Calculated properties

r²SCAN predicts that Ti3V4Mo2 in C2/m, No. 12 has a plasma frequency of 3.16 eV, a Fermi velocity vF (rms) of 2.31 ×10⁵ m/s, a product of resistivity and mean free path of 12.4 ×10⁻¹⁶ Ω m², a lowest free-carrier plasma energy of 2.40 eV, a maximum Drude plasma frequency of 4.27 eV and a ρ × λ (best axis) of 6.94 ×10⁻¹⁶ Ω m².

r²SCAN gives AgNiS2 in R-3m a plasma frequency of 2.47 eV, a Fermi velocity vF (rms) of 2.71 ×10⁵ m/s, a product of resistivity and mean free path of 27.5 ×10⁻¹⁶ Ω m², a lowest free-carrier plasma energy of 0.54 eV, a maximum Drude plasma frequency of 3.00 eV and a ρ × λ (best axis) of 18.9 ×10⁻¹⁶ Ω m².

r²SCAN predicts that CrFe14Al in P4/mmm, No. 123 has a plasma frequency of 3.81 eV, a Fermi velocity vF (rms) of 3.16 ×10⁵ m/s, a product of resistivity and mean free path of 13.9 ×10⁻¹⁶ Ω m², a lowest free-carrier plasma energy of 3.76 eV, a maximum Drude plasma frequency of 3.90 eV and a ρ × λ (best axis) of 13.3 ×10⁻¹⁶ Ω m².

r²SCAN gives ScHfC in Pmmn, No. 59 a plasma frequency of 3.24 eV, a Fermi velocity vF (rms) of 3.31 ×10⁵ m/s, a product of resistivity and mean free path of 16.5 ×10⁻¹⁶ Ω m², a lowest free-carrier plasma energy of 2.44 eV, a maximum Drude plasma frequency of 3.59 eV and a ρ × λ (best axis) of 14.0 ×10⁻¹⁶ Ω m².

r²SCAN predicts that FeNiPt2 in P4/mmm, No. 123 has a plasma frequency of 6.14 eV, a Fermi velocity vF (rms) of 6.06 ×10⁵ m/s, a product of resistivity and mean free path of 9.82 ×10⁻¹⁶ Ω m², a lowest free-carrier plasma energy of 6.11 eV, a maximum Drude plasma frequency of 6.16 eV and a ρ × λ (best axis) of 9.76 ×10⁻¹⁶ Ω m².

r²SCAN gives Fe3RhPt2 in P4/mmm, No. 123 a plasma frequency of 3.57 eV, a Fermi velocity vF (rms) of 3.44 ×10⁵ m/s, a product of resistivity and mean free path of 14.3 ×10⁻¹⁶ Ω m², a lowest free-carrier plasma energy of 3.02 eV, a maximum Drude plasma frequency of 4.46 eV and a ρ × λ (best axis) of 9.83 ×10⁻¹⁶ Ω m².

r²SCAN predicts that NbW4Si10 in I4/mmm, No. 139 has a plasma frequency of 3.00 eV, a Fermi velocity vF (rms) of 5.73 ×10⁵ m/s, a product of resistivity and mean free path of 32.4 ×10⁻¹⁶ Ω m², a lowest free-carrier plasma energy of 2.17 eV, a maximum Drude plasma frequency of 3.34 eV and a ρ × λ (best axis) of 26.0 ×10⁻¹⁶ Ω m².

r²SCAN predicts that MgAg2Au2Ga in Pmc21, No. 26 has a plasma frequency of 6.32 eV, a Fermi velocity vF (rms) of 9.93 ×10⁵ m/s, a product of resistivity and mean free path of 13.0 ×10⁻¹⁶ Ω m², a lowest free-carrier plasma energy of 5.72 eV, a maximum Drude plasma frequency of 7.34 eV and a ρ × λ (best axis) of 9.97 ×10⁻¹⁶ Ω m².

r²SCAN predicts that V6SnSb in Pm-3 has a plasma frequency of 2.95 eV, a Fermi velocity vF (rms) of 2.38 ×10⁵ m/s and a product of resistivity and mean free path of 14.3 ×10⁻¹⁶ Ω m².

r²SCAN predicts that Sc3Pt3Al2 in P63/mcm has a plasma frequency of 3.57 eV, a Fermi velocity vF (rms) of 3.87 ×10⁵ m/s, a product of resistivity and mean free path of 16.3 ×10⁻¹⁶ Ω m², a lowest free-carrier plasma energy of 3.53 eV, a maximum Drude plasma frequency of 3.65 eV and a ρ × λ (best axis) of 15.0 ×10⁻¹⁶ Ω m².

r²SCAN gives Ba3Zn5 in P63/mmc, No. 194 a plasma frequency of 3.09 eV, a Fermi velocity vF (rms) of 3.76 ×10⁵ m/s, a product of resistivity and mean free path of 20.9 ×10⁻¹⁶ Ω m², a lowest free-carrier plasma energy of 1.75 eV, a maximum Drude plasma frequency of 3.58 eV and a ρ × λ (best axis) of 15.8 ×10⁻¹⁶ Ω m².

r²SCAN gives La2NiPd3As4 in P-4m2, No. 115 a plasma frequency of 3.73 eV, a Fermi velocity vF (rms) of 5.58 ×10⁵ m/s, a product of resistivity and mean free path of 20.4 ×10⁻¹⁶ Ω m², a lowest free-carrier plasma energy of 2.47 eV, a maximum Drude plasma frequency of 4.23 eV and a ρ × λ (best axis) of 15.7 ×10⁻¹⁶ Ω m².

r²SCAN gives Sr8In2Sn in C2/m a plasma frequency of 1.49 eV, a Fermi velocity vF (rms) of 3.14 ×10⁵ m/s, a product of resistivity and mean free path of 73.5 ×10⁻¹⁶ Ω m², a lowest free-carrier plasma energy of 1.29 eV, a maximum Drude plasma frequency of 1.67 eV and a ρ × λ (best axis) of 62.9 ×10⁻¹⁶ Ω m².

r²SCAN predicts that LaCuIn4 in Cmcm, No. 63 has a plasma frequency of 4.06 eV, a Fermi velocity vF (rms) of 6.48 ×10⁵ m/s, a product of resistivity and mean free path of 21.2 ×10⁻¹⁶ Ω m², a lowest free-carrier plasma energy of 3.59 eV, a maximum Drude plasma frequency of 4.45 eV and a ρ × λ (best axis) of 18.3 ×10⁻¹⁶ Ω m².

r²SCAN gives Sc6Mg2Fe in Amm2, No. 38 a plasma frequency of 1.75 eV, a Fermi velocity vF (rms) of 1.77 ×10⁵ m/s, a product of resistivity and mean free path of 32.2 ×10⁻¹⁶ Ω m², a lowest free-carrier plasma energy of 1.12 eV, a maximum Drude plasma frequency of 1.99 eV and a ρ × λ (best axis) of 25.4 ×10⁻¹⁶ Ω m².

r²SCAN predicts that FeIr2Al4 in R-3m has a plasma frequency of 4.62 eV, a Fermi velocity vF (rms) of 5.81 ×10⁵ m/s, a product of resistivity and mean free path of 15.4 ×10⁻¹⁶ Ω m², a lowest free-carrier plasma energy of 2.27 eV, a maximum Drude plasma frequency of 5.42 eV and a ρ × λ (best axis) of 11.3 ×10⁻¹⁶ Ω m².